DFT results

Calculations on the band of the umbrella of CH3 bonded to In (2 modes per cell) at the reacting site after the step Hf-O-H* + InMe3 → Hf-O-InMe2* + CH4 (earlier: HfCl4 binds at O-H and loses Cl as HCl, then H2O replaces the grafted group's Cl with OH, releasing HCl (three times)) on α-cristobalite SiO$_2$(101) surface with 4.9 single silanol groups per nm² (1.6 nm² cell) with r2SCAN+rVV10 (remark: such values missed their lab check in r2SCAN+rVV10; the product may have lower forms) yield a lowest harmonic frequency in the band of 1180 cm-1 and a highest harmonic frequency in the band of 1186 cm-1.
Calculations on the band of the antisymmetric C-H stretch of CH3 bonded to C (4 modes per cell) at the reacting site after the step Ru(dmbd)(CO)3 → Ru(dmbd)(CO)2* + CO (dmbd = 2,3-dimethylbutadiene) on hydroxylated α-Al$_2$O$_3$(0001) (15.3 bridging OH/nm²) (1.4 nm² cell) with r2SCAN+rVV10 (remark: such values missed their lab check in r2SCAN+rVV10; the product may have lower forms) yield a lowest harmonic frequency in the band of 3085 cm-1 and a highest harmonic frequency in the band of 3123 cm-1.
Calculations on the band of the bend of NH bonded to three Al (the 3rd highest in wavenumber of 3 such; 2 modes per cell) at the reacting site after the step O-H* + MoO2Cl2 → O-MoO2Cl* + HCl on AlN(10-10) surface with each top-layer Al capped by one OH and each top-layer N by one H (0.9 nm² cell) with r2SCAN+rVV10 (remark: the product may have lower forms) yield a lowest harmonic frequency in the band of 867 cm-1, a highest harmonic frequency in the band of 900 cm-1, a harmonic IR band position for out-of-plane polarization of 886 cm-1 and a band position (harmonic, electric vector parallel to the surface) of 894 cm-1.
Calculations on the band of the C-O stretch of CO bonded to Ni and Ru (2 modes per cell) at the reacting site after the step Ni(CO)4 → Ni(CO)3* + CO* on Ru(0001) with no preadsorbed species (1.0 nm² cell) with r2SCAN+rVV10 (remark: such values missed their lab check in r2SCAN+rVV10; the product may have lower forms) yield a lowest harmonic frequency in the band of 1902 cm-1 and a highest harmonic frequency in the band of 1916 cm-1.
With r2SCAN+rVV10, we obtain for the band of the rock of CH3 bonded to Si (mixed with the antisymmetric Si-C stretch of CH3 bonded to Si; the 3rd highest in wavenumber of 3 such; 2 modes per cell) at the reacting site after the step Si-H* + SiMe3Cl → Si-SiMe3* + HCl on dimerized Si(100) slab (2×1 reconstruction, one terminal H per dimer atom) (1.2 nm² cell) (remark: the product may have lower forms) a lowest harmonic frequency in the band of 671 cm-1 and a highest harmonic frequency in the band of 694 cm-1.
With r2SCAN+rVV10, we obtain for the band of the antisymmetric Ga-F stretch of F bonded to two Ga (4 modes per cell) on fluorinated β-Ga2O3(010), with 2.9 terminal F and 8.7 bridging F per nm² (1.4 nm² cell) (remark: such values missed their lab check in r2SCAN+rVV10; noisy force constants) a lowest harmonic frequency in the band of 542 cm-1 and a highest harmonic frequency in the band of 552 cm-1.
Calculations on the band of the C-H stretch of CH3 bonded to N (the highest in wavenumber of 3 such; 2 modes per cell) at the reacting site after the step N-H* + Hf(NMe2)4 → N-Hf(NMe2)3* + HNMe2 on amorphous Si3N4 with 4.3 NH2 and 4.3 NH per nm² (1.2 nm² cell) with r2SCAN+rVV10 (remark: such values missed their lab check in r2SCAN+rVV10; one small patch, and a learned potential made the glass; the product may have lower forms) yield a lowest harmonic frequency in the band of 3064 cm-1, a highest harmonic frequency in the band of 3077 cm-1, a harmonic IR band position for out-of-plane polarization of 3064 cm-1 and a band position (harmonic, electric vector parallel to the surface) of 3074 cm-1.
Calculations on the band of the C-C stretch of CH bonded to two C and Ru (mixed with the bend of CH bonded to two C and Ru; the higher in wavenumber of 2 such; 2 modes per cell) at the reacting site after the step RuCp2 → Ru(C5H5)* + C5H5* on Mo(110) with no preadsorbed species (1.1 nm² cell) with r2SCAN+rVV10 (remark: such values missed their lab check in r2SCAN+rVV10; the product may have lower forms) yield a lowest harmonic frequency in the band of 1368 cm-1 and a highest harmonic frequency in the band of 1373 cm-1.
Calculations on the band of the O-H stretch of OH bonded to three La (2 modes per cell) at the reacting site before the step O-H* + SiMe3(NMe2) → O-SiMe3* + HNMe2 on hexagonal La$_2$O$_3$(0001) hydroxylated to 10.0 OH groups per nm² (1.2 nm² cell) with r2SCAN+rVV10 (remark: such values missed their lab check in r2SCAN+rVV10; one of several forms of this termination) yield a lowest harmonic frequency in the band of 3793 cm-1 and a highest harmonic frequency in the band of 3816 cm-1.
With r2SCAN+rVV10, we obtain for the band of the antisymmetric deformation of CH3 bonded to Si (mixed with the umbrella of CH3 bonded to N; 7 modes per cell) at the reacting site after the step SiMe3(NMe2) → SiMe3* + NMe2* on Au(111) with no preadsorbed species (1.2 nm² cell) (remark: such values missed their lab check in r2SCAN+rVV10; the real surface's full reconstruction is left out; the product may have lower forms) a lowest harmonic frequency in the band of 1412 cm-1 and a highest harmonic frequency in the band of 1444 cm-1.
Calculations on the band of the bend of CH bonded to two C and Ir (mixed with the C-C stretch of CH bonded to two C and Ir; the 4th highest in wavenumber of 5 such; 4 modes per cell) at the reacting site after the step RuCp2 → Ru(C5H5)* + C5H5* on Ir(111) with no preadsorbed species (1.0 nm² cell) with r2SCAN+rVV10 (remark: such values missed their lab check in r2SCAN+rVV10; the product may have lower forms) yield a lowest harmonic frequency in the band of 921 cm-1 and a highest harmonic frequency in the band of 963 cm-1.
Calculations on the band of the O-H stretch of OH bonded to Ga (2 modes per cell) on GaN(0001), with OH on three in four of the top Ga atoms and H2O on the rest (1.0 nm² cell) with r2SCAN+rVV10 (remark: the slab has an unscreened polarization field) yield a lowest harmonic frequency in the band of 3745 cm-1 and a highest harmonic frequency in the band of 3759 cm-1.
With r2SCAN+rVV10, we obtain for the band of the antisymmetric Si-C stretch of CH3 bonded to Si (mixed with the rock of CH3 bonded to Si; the lower in wavenumber of 2 such; 2 modes per cell) at the reacting site after the step SiMe3Cl → SiMe3* + Cl* on bare TiN(100) (1.2 nm² cell) (remark: such values missed their lab check in r2SCAN+rVV10; the product may have lower forms) a lowest harmonic frequency in the band of 662 cm-1 and a highest harmonic frequency in the band of 671 cm-1.
Calculations on the band of the O-H stretch of OH bonded to three Mg (9 modes per cell) at the reacting site before the step O-H* + Hf(NMe2)4 → O-Hf(NMe2)3* + HNMe2 on hydroxylated MgO(111), with 13.1 bridging OH per nm² (0.9 nm² cell) with r2SCAN+rVV10 (remark: such values missed their lab check in r2SCAN+rVV10) yield a lowest harmonic frequency in the band of 3899 cm-1 and a highest harmonic frequency in the band of 3904 cm-1.
Calculations on the band of the rock of CH3 bonded to Si (mixed with the antisymmetric Si-C stretch of CH3 bonded to Si; bend of OH bonded to two Hf; the 2nd highest in wavenumber of 3 such; 2 modes per cell) at the reacting site after the step O-H* + SiMe3(NMe2) → O-SiMe3* + HNMe2 on amorphous HfO$_2$ surface carrying 6.7 × 10¹⁴ OH/cm² (1.2 nm² cell) with r2SCAN+rVV10 (remark: such values missed their lab check in r2SCAN+rVV10; one small patch, and a learned potential made the glass; the product may have lower forms) yield a lowest harmonic frequency in the band of 739 cm-1 and a highest harmonic frequency in the band of 749 cm-1.
With r2SCAN+rVV10, we obtain for the band of the antisymmetric Ru-C stretch of CH bonded to two C and Ru (mixed with the skeletal bend at CH bonded to two C and Ru; 2 modes per cell) at the reacting site after the step RuCp2 → Ru(C5H5)* + C5H5* on Rh(111) with no preadsorbed species (1.0 nm² cell) (remark: such values missed their lab check in r2SCAN+rVV10; the product may have lower forms) a lowest harmonic frequency in the band of 322 cm-1 and a highest harmonic frequency in the band of 329 cm-1.
With r2SCAN+rVV10, we obtain for the band of the Si-O stretch of OH bonded to Si (mixed with the bend of OH bonded to Si; motion of the slab's own bonds; the lower in wavenumber of 2 such; 3 modes per cell) at the reacting site before the step O-H* + HfCl4 → O-HfCl3* + HCl on Si$_{0.5}$Ge$_{0.5}$(100) with OH on the Si atom and H on the Ge atom of every dimer, alternating sides along the row (1.2 nm² cell) (remark: one random arrangement of the alloy) a lowest harmonic frequency in the band of 792 cm-1, a highest harmonic frequency in the band of 813 cm-1, a harmonic IR band position for out-of-plane polarization of 813 cm-1 and a band position (harmonic, electric vector parallel to the surface) of 803 cm-1.